| crystal | system | method | remark | A_iso(⁶⁹Ga) [MHz] | principal value of A(⁶⁹Ga) with the smallest magnitude [MHz] | gallium-69 principal hyperfine parameter A of intermediate magnitude [MHz] | largest-magnitude principal component of the gallium-69 hyperfine interaction [MHz] |
|---|---|---|---|---|---|---|---|
| amorphous GaZnO_x (Ga/Zn = 2/1) | Ga atom (neighbours O at 1.81, 1.82, 1.86 and 1.88 Å; nearest metal Ga at 2.76 Å; 7.75 Å from the defect) at an O vacancy holding one H (charge 0; as H on metal; the missing O was bonded to 2 Ga and 1 Zn; nearest metals Ga at 1.8 Å, Ga at 1.8 Å, Zn at 2.2 Å, Ga at 3.0 Å and Zn at 3.1 Å) | r2SCAN | not checked against measurements; a learned potential made the glass; this method's Ga and In couplings were 30 to 70% too small in two measured radicals; the isotropic part lacks core polarization; this form is never the stable one in HSE06 | 34.4 | 33.1 | 33.5 | 36.7 |